Computed values

* Fe2V3(110) [P4/mmm, tetragonal], thickness t = 6.1 Å: r2SCAN (remark: doubtful) net magnetic moment μ 0.2 μB per atom
* Sc2TaCo3 [P4/mmm]: r2SCAN average DOS within approximately ±0.4 eV of the Fermi level 0.440 states/eV per atom, spin polarisation of the electronic states near the Fermi level 65.42 %, Hill-averaged shear modulus GH 77.09 GPa, Hill-averaged Young's modulus 193.7 GPa, C11 233.1 GPa, C12 92.15 GPa
* Ta4MoVC6 [C2/m], (100) surface, 9.3 Å film: r2SCAN work function 4.0 eV
* W3VS4Te4 [P3m1], Se substituting for Te (site 2 of 4), 1 in 16: HSE06+D3(BJ) average DOS within approximately ±0.4 eV of the Fermi level 0.071 states/eV per atom, spin polarisation of the electronic states near the Fermi level -34.24 %, cell spin magnetic moment 3.906 μB, max. atomic spin moment ms 1.216 μB
* AgCo [P-3m1, trigonal]: EAM (force field) B0 133 GPa
* ZnMgO2 [P-4m2, tetragonal]: r²SCAN+D3(BJ)-ATM ΔEf -2.2 eV/atom
* Mg25Mn2Se27 [R3m], far pair: PBEsol+DMFT long-time d-shell moment in the paramagnet (maximum over sites) 4.837 μB, largest instantaneous d-shell magnetic moment 4.854 μB
* Al4Cu3(11-20) [R3m, rhombohedral], thickness t = 5.5 Å: HSE06 (remark: doubtful: it includes the strain energy of another functional's geometry) E_surf 1.1 J/m2
* Al2GaIn2Sb5(100) [I-4m2, tetragonal], thickness t = 8.9 Å: HSE06 E_surf 0.5 J/m2
* Zr3Hf4C7 [R-3m, rhombohedral], neutral zirconium-site vacancy (site 2 of 2), simulation box of 42 atoms: r²SCAN+SOC average DOS within approximately ±0.4 eV of the Fermi level 0.257 states/eV per atom
* Zn4CdSSe4(100) [I-4m2, tetragonal], thickness t = 4.0 Å: HSE06 electron affinity χ 3.1 eV
* Sr4SbBr5 [C2/m], (010) surface, 4.6 Å film: HSE06 calculated Eg^dir 2.198 eV